At the r²SCAN level, Br substituting for S (Br_{S}) in Cd2Hg2SSe3 (space group Pm) (1-in-4 replacement) shows an a of 7.095 Å, a b-axis lattice constant of 4.360 Å, a unit-cell edge length c of 7.537 Å, a mean distance between the dopant and its 4 nearest neighbours of 2.978 Å and a relative change in volume per atom of 3.001 %. According to r²SCAN, Ga substituting for Si (Ga_{Si}) in Sr2SiCN4 (space group C2/m) (1-in-4 replacement) has an a of 11.36 Å, a b-axis lattice constant of 3.999 Å, a unit-cell edge length c of 6.754 Å, a mean distance between the dopant and its 2 nearest neighbours of 1.729 Å and a relative change in volume per atom of 0.987 %. According to r²SCAN, Cd substituting for Ag (Cd_{Ag}) in NiAgCu2In2 (space group P3m1) (1-in-6 replacement) has an a of 4.429 Å, a unit-cell edge length c of 5.446 Å, a mean distance between the dopant and its 14 nearest neighbours of 2.886 Å and a relative change in volume per atom of 0.522 %. According to r²SCAN, TaNb2Ge2 (space group P4/mbm) has an a of 6.835 Å, a unit-cell edge length c of 3.558 Å, a density of 10.23 g/cc, a mean NN distance of 2.608 Å and a separation of the closest pair of atoms of 2.571 Å.